Simulation summary

W on Hf's site next to Y on Hf's site in monoclinic HfO2 (space group P21/c) (in its lowest form at each charge) was studied in hybrid DFT (HSE06) (remark: not checked against measurements), where its defect relaxation volume for q = 0 equals 2.0 Å3. Ti diffusion along the Σ9 (221)[1-10] STGB in fcc Ir was studied in DFT (r2SCAN) (remark: this method missed its lab check), where its Ti_Ir–V_Ir pair migration barrier along [1-10] equals 1.81 eV, its Ti_Ir–V_Ir pair migration barrier along [11-4] equals 2.33 eV, its diffusion barrier of the Ti interstitial or interstitialcy along [1-10] equals 0.93 eV and its diffusion barrier of the Ti interstitial or interstitialcy along [11-4] equals 2.02 eV. An ordered monolayer of the carboxylic acid C19H38O2 (R-COOH → RCOO* + ½ H2, R = octadecyl) on (0001) face of bare rhenium (molecular coverage 5.08 nm⁻², 1 per periodic cell) was studied in rev-vdW-DF2 (remark: this kind of calculation missed its lab check; such changes were mostly too negative), where its work function change upon coating equals -1.89 eV. Within DD-PBE0, interstitial F in amorphous In-Ga-Zn-O with an In:Ga:Zn atomic ratio of 1:1:4 (EF = E_CBM, μ = ½E(F2)) (remark: a learned potential made the glass; not checked against measurements) is found to have a site-to-site standard deviation of the formation energy in charge state -1 of 0.23 eV. Within r2SCAN ΔSCF on HSE06 geometries, an O atom (bonded to 2 Si at 1.61 to 1.62 Å with an angle of 126°; 2.0 Å from the defect's centre; 5.3 Å into the amorphous SiO2 from the interface) at a Si dangling bond (backed by three O) with added F (charge 0; 4.6 Å into the amorphous SiO2 from the interface) in a stack of SiO2/Si(110) interface (remark: atoms' shifts narrowly missed their lab check; one small model of the interface) is found to have an O 1s BE shift (reference: mean peak position inside the amorphous SiO2, defect absent) of 0.12 eV. Within PBEsol (partly with r2SCAN force constants) + T-matrix and Boltzmann transport, N on O's site in wurtzite ZnO (space group P63mc) (neutral, 1 unpaired electron, 1e20 defects/cm³) (remark: the same calculation in r2SCAN missed its lab check; leaves out scattering by the defect's spin or reorientation; the change in the bonds probably reaches beyond the atoms calculated; the longest shear waves are probably too slow; sensitive to a small gap between the defect's levels) is found to have an average phonon-defect scattering rate at 0.5 THz of 0.015 ns⁻¹ and an average phonon-defect scattering rate at 1 THz of 0.26 ns⁻¹. The Ti_{Al}–O_{N} complex in wurtzite AlN (space group P6_3mc) (charge 0, spin 1, about Cs symmetry, nucleus: Al with 4 N at 1.84 to 1.90 Å, 3.16 Å from the atom with the most spin, mean of 2 alike) was studied in PBEsol on HSE06 geometries, where its ²⁷Al nuclear quadrupole coupling constant (NQCC) equals -3.33 MHz and its net spin within the atom's Voronoi cell equals 0.011 electrons. Within DFT-PBEsol, the band of the symmetric C-H stretch of CH2 bonded to C and Rh (mixed with the antisymmetric C-H stretch of CH3 bonded to C; symmetric C-H stretch of CH3 bonded to C; one mode per cell) at the reacting site after the step ZnEt2 → ZnEt* + Et* on clean (111) surface of rhodium (A_cell = 1.0 nm²) (remark: the product may have lower forms) is found to have a mean bond length ⟨r⟩ of the stretching bonds of 1.105 Å. an O vacancy holding one H in amorphous In-Sn oxide (In:Sn = 9:1) was studied in hybrid DFT (HSE06) (remark: a learned potential made the glass; not checked against measurements; the RPA puts such levels lower in energy; some of its traps are shallow in r2SCAN, and may ionise in a larger cell; leaves out sites that trap nothing; at some sites another trap is over 1 eV lower), where its transition energy E(+1/-1), standard deviation over sites equals 0.46 eV and its SD of the (+1/-1) CTL over sites, with any downhill hop taken in both charge states equals 0.51 eV. a ferroelectric Pca2_1 ZrO2(001) film sandwiched between Ti-terminated TiN(111) electrodes under short-circuit conditions (8 cation planes thick, rock-salt TiN strained to fit the film, abrupt single-domain model, polarization counted from cubic fluorite, with 1/2 O added for each outermost cation at its top interface, at the top electrode) was studied in spin-polarized r2SCAN+rVV10 on geometries relaxed without spin (remark: the same calculation in r2SCAN+rVV10 missed its lab check; a band edge is near the Fermi level in r2SCAN+rVV10, so carriers may spill into the film; electrons in the film probably pin an interface's barrier; includes any change in the interface's bonding), where its change in electron Schottky barrier height on polarization reversal (P away from minus toward the electrode) equals 0.19 eV. Within r2SCAN+rVV10, a single Au atom adsorbed at the B step edge (triangular microfacet) of Os(0001) is found to have an E_step − E_terrace (adatom at the lower step edge) of -0.526 eV. Within DFT (r2SCAN), a free-standing (100) slab, 0.46 nm thick, of Nb3Al (space group Pm-3n) (3 atomic layers thick, with two Al/Nb-terminated surfaces) (remark: magnetic here, unlike the bulk, perhaps spuriously; functionals differ widely on its moments) is found to have a max. site magnetic moment of 0.40 Bohr magnetons, a minimum local magnetic moment (negative if antiparallel to the largest) of 0.00 Bohr magnetons and a net total of the atom-resolved magnetic moments (7-atom cell) of 1.67 Bohr magnetons. a stepped Ta(110) surface with a single Co adatom at a close-packed step was studied in transition-state theory on RPBE with PBEsol's prefactor (remark: the same calculation in r2SCAN+rVV10 missed its lab check on barriers; functionals disagree on its spin), where its k_terrace per path for hopping (T = 25 °C) equals 7400 s⁻¹, its k_terrace per path for hopping (T = 100 °C) equals 370000 s⁻¹, its k_terrace per path for hopping (T = 250 °C) equals 3.2e+07 s⁻¹ and its k_terrace per path for hopping (T = 400 °C) equals 3.8e+08 s⁻¹. Within HSE06 on r2SCAN geometries, an O atom (bonded to 1 Ga and 3 Zn; 3.54 Å from the defect) at interstitial H (charge +1; as a hydroxyl; nearest metals Zn at 2.4 Å, Zn at 2.6 Å, Zn at 3.1 Å, Ga at 3.1 Å and Zn at 3.1 Å) in amorphous Ga-Zn oxide (Ga:Zn = 1:5) (remark: such values missed their lab check; a learned potential made the glass) is found to have a C_Q(¹⁷O) of 1.81 MHz. Within DFT-PBEsol, O solute at the fcc Al Σ5 (001) twist grain boundary (0.80 nm² per solute atom) (remark: only its sign in r2SCAN was checked against measurements) is found to have a Rice-Wang ΔW_sep per solute, most favorable free-surface site on either side of the fracture (< 0 embrittling) of 0.04 eV. Within rev-vdW-DF2, an adlayer of tmeda on Al-terminated NiAl(100) (1.49 nm² cell, tmeda: tetramethylethylenediamine) (remark: at best metastable in rev-vdW-DF2; a forced packing, past saturation) is found to have a Φ(θ = 3.3 nm⁻²) of 1.65 eV and an average net Bader charge on each adsorbate at 3.3 nm^-2 of -0.20 e. Within DFT (r2SCAN), Ti diffusion by exchange with a vacancy in W (space group Pm-3n) (substitutional on the W site, paired with V_W) (remark: not checked against measurements) is found to have a diffusion barrier along [100] of 3.05 eV, an upper bound on the barrier to 3D long-range migration, Em of 3.34 eV, a highest saddle-point energy for solute jumps, relative to the most stable solute–vacancy pair of 0.84 eV and a solute–vacancy binding enthalpy at 0 K (positive when the pair is bound) of -0.03 eV. Si on Al's site next to Zr on Al's site in α-Al2O3 (space group R-3c) (charge +1, spin 1/2, about C1 symmetry, nucleus: O with 3 Al at 1.84 to 1.93 Å and 1 Zr at 2.09 Å, 2.09 Å from the atom with the most spin) was studied in hybrid DFT (HSE06) (remark: this charge is never the stable one), where its smallest-magnitude principal value of the ¹⁷O hyperfine tensor equals 3.10 MHz, its oxygen-17 hyperfine interaction tensor eigenvalue with the middle absolute value equals 3.44 MHz, its ¹⁷O principal hyperfine coupling constant (largest in magnitude) equals -10.9 MHz and its core-polarisation term of the isotropic ¹⁷O HFCC equals 2.33 MHz. Within HSE06-D3(BJ)//r2SCAN+rVV10, the reaction Cu(SMe2)* + SMe2(g) → Cu(SMe2)2* at a top Cu atom (originally bonded to 3 Cl) on CuCl(110) (A = 1.60 nm² per surface cell) (remark: not checked against measurements; the whole slab distorted, so it may not be the real surface) is found to have a ΔE of ligand uptake of -0.84 eV. Co(Me-amd)2 adsorbed on Co/Si-terminated CoSi(100) precovered with 5.1 CH3 per nm² (1.56 nm² cell, Me-amd: N,N'-dimethylacetamidinate) was studied in rev-vdW-DF2, where its d_max(C-C) within the adsorbate equals 1.51 Å. Within r2SCAN ΔSCF, an N atom (bonded to 4 Ti at 2.02 to 2.17 Å and 1 Al at 2.06 Å; bonded to the added Al; 0.3 Å into the electrode from the electrode's outer plane) at Al on Ti's site (in the electrode's outer plane) in a stack of TiN(001)/monoclinic HfO2(010)/TiN(001) capacitor with excess oxygen (7.5 atoms/nm²) (remark: atoms' shifts narrowly missed their lab check; one small model of the interface) is found to have a Fermi-level-referenced N 1s binding energy (calibrated with one measured line) of 396.11 eV and an EB(N 1s) − mean EB(N 1s, defect-free electrode interior) of -0.95 eV. H3SiNMe2 on the clean RuO2(110) surface (molecular adsorbate, areal density 0.85 nm⁻²) was studied in vdW-DF2 (remark: the same calculation in r2SCAN+rVV10 missed its lab check; at best metastable, as a reacted form is lower in r2SCAN+rVV10), where its Ead (negative values indicate attraction to the surface) equals -1.45 eV. the oxygen vacancy near the interface of a HfO2/SiO2 bilayer on (001)-oriented Si0.75Ge0.25 strained to the lattice parameter of Si (0.3 Å into the Si0.75Ge0.25 from interface 1, the upper (001) face of Si0.75Ge0.25 against SiO2, total charge 0, reaction: Si-Si + NH3 → Si-NH2 + H-Si) was studied in HSE06 + transition-state theory with a kT/h prefactor (remark: one path at one site in one model; the molecule starts bonded to another atom; not checked against measurements), where its lg(kf/s⁻¹), ZPE-corrected, at 125 °C equals -32.9 and its lg(kf/s⁻¹), ZPE-corrected, at 400 °C equals -14.0. Within DFT (r2SCAN), an O atom (bonded to 1 In and 3 Ga at 1.89 to 2.43 Å) in In-Ga-O in the amorphous phase (In:Ga at. ratio 1:1) (defect-free, melt-quenched sample 5) (remark: such values missed their lab check; a learned potential made the glass) is found to have a C_Q(¹⁷O) of -2.59 MHz and a η (EFG) of 0.20.